Computed values

hybrid DFT (HSE06) gives In3GaScAlP6 [C2] an average distance from Al to its 4 nearest neighbors of 2.384 angstrom and an average distance from Sc to its 4 nearest neighbors of 2.556 angstrom.
r2SCAN+D3(BJ)-ATM gives C substituting for O (site 1 of 4) in CaGa4O7 [C2/c] (1 in 14) an energy of substitution of 7.68 eV.
DFT (r2SCAN) predicts that a La substitutional on Ba in Ba$_6$Pt$_2$Au [P$\bar{3}$1m, #162] (1 in 18) has an electronic DOS in a window of about ±0.4 eV centered on the Fermi energy of 0.699 states/eV per atom.
SCAN gives a (110) slab of BaAg$_2$SiSe$_2$Te$_2$ [Fmm2, #42] (14.5 Å film) (remark: doubtful: it includes the strain energy of another functional's geometry) an E$_{surf}$ of 0.24 J/m2.
LDA+U predicts that FrMnBr3 [P63/mmc] (remark: not the ground state) has an elastic stiffness coefficient c$_{44}$ of 4.52 GPa, a highest spin moment of any atom of 4.579 μ_B, a Hill-averaged Poisson ratio of 0.312, a longitudinal wave velocity of the polycrystalline aggregate of 2.392 km/s, a transverse elastic wave velocity in the polycrystal of 1.250 km/s and a Debye temperature from elastic constants of 133.1 K.
DFT-LDA gives neutral La on the Al site in Ca$_2$LaAlN [P4/mmm, #123] (30-atom cell, from the pure elements) (remark: doubtful: it includes the strain energy of another functional's geometry) a formation energy E$_f$ of 1.77 eV.
r2SCAN+rVV10 predicts that MgZrNi$_2$ [Amm2, #38] has a mean atomic volume of 15.7 Å³ per atom.
mBEEF gives an In substitutional on Sc (next to 3 Sb, 2 Sc and 3 Te) in Sc$_{10}$Sb$_3$Te$_3$ [P$\bar{6}$2m, #189] (1 in 20) (remark: doubtful: it includes the strain energy of another functional's geometry) an energy of substitution of 1.49 eV.
DFT (PBEsol) predicts that a (010) slab of CoCu$_2$Al$_4$ [Cm, #8] (4.1 Å film) has a nearest-neighbor distance averaged over all atoms of 2.461 angstrom, a z$_{max}$ − z$_{min}$ of the slab's atomic positions of 2.985 angstrom and a min. internuclear distance of 2.147 angstrom.
mBJ predicts that CsMgZn$_3$P$_3$ [Pmm2, #25] has an electron effective mass of 0.31 m_0.
hybrid DFT (HSE06) predicts that neutral Te on the Se site (site 3 of 3) in ordered PbSe$_{0.625}$Te$_{0.375}$ [R$\bar{3}$m, #166] (48-atom cell) has a calculated largest gap near E$_F$ of 0.898 eV and a calculated energy gap between occupied and unoccupied states of 0.898 eV.
hybrid DFT (HSE06) gives a (100) slab of Ir$_8$Co [I4/mmm, #139] (4.0 Å film) (remark: doubtful: it includes the strain energy of another functional's geometry) an E$_{surf}$ of 2.74 J/m2.
DFT (PBEsol) gives the (100) surface of Hf6FeNi [I4/mmm] (6.7 Å film) an E$_{surf}$ of 1.90 J/m2.
r2SCAN+rVV10 predicts that Co substituting for Ni (5-fold site) in SrNi2Ga2 [Cmme] (1 in 12) has an energy of substitution of 0.85 eV.
DFT-LDA predicts that a B substitutional on Zn (site 2 of 2) in CdZn$_2$Te$_3$ [C222$_1$, #20] (1 in 8) has an energy of substitution of 3.41 eV.
hybrid DFT (HSE06) predicts that the (010) surface of Mg8Ag2In [Imm2] (7.1 Å film) has a work function of 3.58 eV.